Calculated properties

When an isolated neutral H–Nb atom pair (lowest electronic state found) is calculated with scalar-relativistic r2SCAN, the energy separation of the two lowest-lying electronic configurations found at an internuclear distance of 0.35 Å is 0.61 eV, the energy separation of the two lowest-lying electronic configurations found at an internuclear distance of 0.4 Å is 0.07 eV, the energy separation of the two lowest-lying electronic configurations found at an internuclear distance of 0.45 Å is 0.68 eV, the energy separation of the two lowest-lying electronic configurations found at an internuclear distance of 0.5 Å is 0.96 eV, the energy separation of the two lowest-lying electronic configurations found at an internuclear distance of 0.8 Å is 0.95 eV and the energy separation of the two lowest-lying electronic configurations found at an internuclear distance of 0.9 Å is 0.83 eV.

When an isolated neutral Si–Re atom pair (lowest electronic state found) is calculated with scalar-relativistic r2SCAN, the energy separation of the two lowest-lying electronic configurations found at an internuclear distance of 1.3 Å is 0.10 eV, the energy separation of the two lowest-lying electronic configurations found at an internuclear distance of 1.4 Å is 0.21 eV and the energy separation of the two lowest-lying electronic configurations found at an internuclear distance of 1.5 Å is 0.70 eV.